Computed values

MgZn2-type EuMg2 / PBE / maximum magnetic moment on an individual atom 6.94 Bohr magnetons / net magnetization 0.00 T / unsigned degree of spin polarisation at EF 0.0 % / lowest energy among non-FM spin configurations, referenced to FM -1 meV per magnetic atom
TiMnP (P-62m, hexagonal) / r2SCAN / maximum magnetic moment on an individual atom 2.40 Bohr magnetons / net magnetization 0.18 T / unsigned degree of spin polarisation at EF 3 % / lowest energy among non-FM spin configurations, referenced to FM -95 meV per magnetic atom
Fe3CuN (Pm-3m) / r2SCAN / maximum magnetic moment on an individual atom 2.51 Bohr magnetons / net magnetization 1.72 T / unsigned degree of spin polarisation at EF 74 % / lowest energy among non-FM spin configurations, referenced to FM 21 meV per magnetic atom [lab value: Fe3CuN (antiperovskite, Pm-3m): saturation magnetisation = 0.504 T (300 K, 80 nm thick polycrystalline film; value depends on thickness)]
RbMnCl4 (P2_1/c, monoclinic) / r2SCAN+U+rVV10 / maximum magnetic moment on an individual atom 3.76 Bohr magnetons / net magnetization 0.28 T / lowest energy among non-FM spin configurations, referenced to FM 2 meV per magnetic atom
MnU2O2Te2 (P-4m2, tetragonal) / r2SCAN+rVV10 / maximum magnetic moment on an individual atom 4.15 Bohr magnetons / net magnetization 0.00 T / lowest energy among non-FM spin configurations, referenced to FM -55 meV per magnetic atom
CuCrF6 (P-31c, trigonal) / r2SCAN+U / maximum magnetic moment on an individual atom 2.19 Bohr magnetons / net magnetization 0.14 T / lowest energy among non-FM spin configurations, referenced to FM -175 meV per magnetic atom
UPuCl8 (I-4, tetragonal) / r2SCAN+U / maximum magnetic moment on an individual atom 3.96 Bohr magnetons / net magnetization 0.27 T / lowest energy among non-FM spin configurations, referenced to FM 2 meV per magnetic atom
Ca2Hg2FeO5 (C2/m) / r2SCAN+U / maximum magnetic moment on an individual atom 3.70 Bohr magnetons / net magnetization 0.00 T / lowest energy among non-FM spin configurations, referenced to FM -103 meV per magnetic atom
RbKMnAl4O9 (C2/m, monoclinic) / r2SCAN+U / maximum magnetic moment on an individual atom 2.62 Bohr magnetons / net magnetization 0.00 T / lowest energy among non-FM spin configurations, referenced to FM -2 meV per magnetic atom
MgFeF6 (P-1, triclinic) / r2SCAN+U / maximum magnetic moment on an individual atom 3.32 Bohr magnetons / net magnetization 0.00 T / lowest energy among non-FM spin configurations, referenced to FM -2 meV per magnetic atom
KBaCu2S4 (Amm2, orthorhombic) / r2SCAN / maximum magnetic moment on an individual atom 0.17 Bohr magnetons / net magnetization 0.00 T / unsigned degree of spin polarisation at EF 0.0 % / lowest energy among non-FM spin configurations, referenced to FM -1 meV per magnetic atom
HfFeAs (Pnma, orthorhombic) / r2SCAN / maximum magnetic moment on an individual atom 2.46 Bohr magnetons / net magnetization 0.00 T / unsigned degree of spin polarisation at EF 0.0 % / lowest energy among non-FM spin configurations, referenced to FM -32 meV per magnetic atom